First-principles data

Within r²SCAN, CsLaZnTe3 (#63) is found to have an electronic permittivity of 5.84. Within r2SCAN+U, MgV2O6 (#15) is found to have a density of 3.04 g/cm³ and an energy above competing phases of -11 meV/atom. Ba3SrMg4F16 (#8) was studied in r²SCAN, where its bulk modulus equals 65 GPa. Within HSE06, Y3Ga5O12 (Ia-3d) is found to have a theoretical least direct gap of 5.35 eV. Experiment gives Y3Ga5O12 (Ia-3d) a band gap of 6.6 eV (garnet, 298 K). Within phonons alone in r2SCAN, at 300 K, TiGeSi (Cmcm) is found to have a mean free path of electrons at 300 K in r2SCAN, with any correction for spin-orbit coupling of 13.1 nm and a phonon-limited resistivity at 300 K of 20.87 μΩ cm. LiBa2AlSi2 (Ibam) was studied in r2SCAN+rVV10, where its volume equals 26.2 Å³/atom. The (120) facet of CsGeB3O7 (#33) was studied in r²SCAN, where its surface energy equals 0.45 J/m2. Within r2SCAN, from the optical spectrum, Li2Pr2Cu15 (#166) is found to have a plasma energy of the free electrons of 3.54 eV. La3Pd4 (#148) was studied in r²SCAN, where its formation energy equals -0.86 eV/atom. Within r²SCAN, Zr3P (P42/n) is found to have a bulk modulus of 129 GPa. Within HSE06, Cd2SnSiN4 (Pmn21) is found to have a theoretical band gap of 1.34 eV. Within r²SCAN, the (101) facet of V5C2 (#2) is found to have a surface energy of 3.11 J/m2. Within r²SCAN, the (111) surface of NbCuSi (P4/nmm) is found to have a surface energy of 1.95 J/m2. Within r²SCAN, Nb4BeC2 (#63) is found to have a mean ε2 of the transitions between bands from 800 to 2500 nm of 37.2, a mean absorption of a small sphere in water from 700 to 1350 nm of 4.8 μm² per μm³ and a mean absorption of a small sphere in water from 400 to 700 nm of 12.6 μm² per μm³. Within r2SCAN+DMFT at 600 K with a fixed double counting and no 4f levels on trivalent Ce, CeFe2Al8 (Pbam) is found to have an absorption coefficient at 5000 nm by DMFT of 19.9 per μm, a paramagnet's gap in DMFT's optics of 0.0 eV, a weight of the conductivity under 0.5 eV by DMFT, as a share of the bands' of 97 %, a reflectance at 5000 nm by DMFT of 77 % and a solar absorptance of a flat surface by DMFT of 43.7 %. TiMo (#221) was studied in r2SCAN+rVV10, where its formation energy equals 0.00 eV/atom. Within r2SCAN+U, with HSE06's ε∞, double perovskite Ba2NiMoO6 (#225) is found to have a highest vibration at Γ, with the longitudinal shift of 778 cm⁻¹ and a largest principal refractive index of 2.21. The (112) facet of LaTiO2N (#24) was studied in r²SCAN, where its surface energy equals 1.35 J/m2. InSbSe (#62) was studied in HSE06, where its theoretical least direct gap equals 1.43 eV. Co4Ni3 (R-3m) was studied in r2SCAN+rVV10, where its largest atomic moment equals 1.95 μB, its magnetisation equals 1.47 T, its size of the spin polarisation at Fermi level equals 69 % and its lead of parallel spins over the best other order equals 47 meV per magnetic atom. ZnAlAsS (R3m) (carriers: holes) was studied in HSE06 with spin-orbit coupling where it matters, at 300 K, where its density-of-states mass of the holes in HSE06 equals 0.54 mₑ. Within HSE06 with independent particles, BaMnPF (#129) (wavelength: 248) is found to have an absorption coefficient at 248 nm on HSE06's bands of 72.94 per μm and an electronic permittivity by independent particles on HSE06's bands of 5.91. Within r2SCAN+U, the (010) surface of NiV2O6 (P-1) is found to have a surface energy of 0.52 J/m2. KCuMg3V3O12 (C2/c) was studied in r2SCAN+U, where its net magnetic moment equals 0.00 μB/atom. Ge(TeO3)2 (#14) was studied in DD-r2SCANH with spin-orbit coupling, where its theoretical band gap equals 6.69 eV. Within HSE06, SrAl2S4 (Cccm) is found to have a complexity factor of the holes in HSE06 of 4.5, a hole mass in HSE06, in the lightest direction of 0.61 mₑ, a hole mass in HSE06, in the heaviest direction of 1.98 mₑ, a least vertical distance from the holes' band to the next, near its edge, in HSE06 of 0.00 eV, an assured complexity factor of the holes in HSE06 of 3.1 and an assured density-of-states mass of the holes in HSE06 of 2.33 mₑ. Within r2SCAN, without spin-orbit coupling, over all directions, 3C-SiC (#216) is found to have a mean electron effective mass of 0.30 m_e. Experiment gives it an electron mass of 0.31 m_e (zincblende). Within r²SCAN, Y3SnN2 (#194) is found to have a bulk modulus of 116 GPa. Within the Bethe-Salpeter equation for an X-ray absorption spectrum (on r2SCAN's bands), Na5WO4N (Cmc21) is found to have a cross-section at the first peak of the N K edge by the Bethe-Salpeter equation of 4.73 Mb. Pt5Cu2Ge (Pbam) was studied in r2SCAN, with independent particles, where its film's extinction coefficient k at 248 nm equals 1.91 and its film's refractive index n at 248 nm equals 1.81. Within PBEsol, with the gap widened to HSE06's, BaSm2PtO5 (#127) (remark: 4f levels left out) is found to have an electronic permittivity with the gap widened to HSE06's of 4.9 and a static permittivity with the gap widened to HSE06's of 32.2. Within HSE06, monticellite (CaMgSiO4) (#62) is found to have a theoretical band gap of 6.52 eV.